Experimentally, unstrained BaAl2O4 (P63) has a band gap of 5.8 eV (approximate). Within HISS, BaAl2O4 in C2, No. 5 (uniaxial strain ε = -1.2% along [001]) is found to have a calculated VBM–CBM gap of 6.6 eV.
Within optB88-vdW, ZrAgAl2 in P4/mmm, No. 123 (using the ZrCuAl2 cell parameters) is found to have a calculated VBM–CBM gap of 0.0 eV.
Experimentally, unstrained YSi2 (phase not stated) has a band gap of 0 eV (metallic, no gap). ThSi2-type YSi2 in I4_1/amd, No. 141 (+1.5% (001) biaxial strain, out-of-plane dimension fixed) was studied in HISS, where its calculated VBM–CBM gap equals 0.0 eV.
Within AM05, BaMgSO in P21/m (on the lattice of BaMnSO) is found to have a calculated VBM–CBM gap of 2.3 eV.
BaPbBO3Br in P3, No. 143 was studied in DSH, where its calculated VBM–CBM gap equals 6.6 eV.
Within HSE12s, Si3Ge2Sn in I-4m2, No. 119 (under an applied pressure of 3 GPa) is found to have a calculated VBM–CBM gap of 0.6 eV.
Within LMBJ, MgIn2S4 in P-42m, No. 111 (using the MgIn2Se4 cell parameters) is found to have a calculated VBM–CBM gap of 2.6 eV.
Within HSE06, HfCuSn in P4/nmm, No. 129 is found to have a calculated VBM–CBM gap of 0.0 eV.
Within PBEsol, ZnHgTi2O6 in R3, No. 146 (uniaxial strain ε = +1.2% along [0001]) is found to have a calculated VBM–CBM gap of 2.4 eV.
AuCuZn in P3m1 was studied in r²SCAN-L, where its calculated VBM–CBM gap equals 0.0 eV.
Within HSE12s, TiVMoTe6 in Cm, No. 8 is found to have a calculated VBM–CBM gap of 0.0 eV.
Within HSE06, AgSnGaF6 in P312 is found to have a calculated VBM–CBM gap of 4.2 eV.